Computed values

Q: What does r²SCAN+rVV10 give for the reaction W-O + HF → W-F + H-O of one molecule with one W-O bond in WO$_3$ glass (at one 1.69 Å bond picked as typical, with the attacked W bonded to 6 O, and the leaving O to 1 W, at the transition state) (remark: a learned potential made the glass; its cells are open ones, with large voids; the attacked bond doesn't fully break)?
A: The Bader charge of the attacked W is 3.05 e, the Bader charge of the leaving O is -0.97 e, the Bader charge of the molecule's F is -0.69 e and the Bader charge of the transferred H is 0.68 e.